DFT results

We ran r2SCAN+rVV10 on Tl₂Te₅ (Cmc2₁) and found that its density ρ is 6.992 g/cm3, its nearest-neighbor distance averaged over all atoms is 2.971 Å, its cell parameter a is 4.470 Å, its b-axis lattice constant is 16.75 Å, its c lattice constant is 13.28 Å and its average distance from the Tl site to its 4 nearest neighbors is 3.140 Å.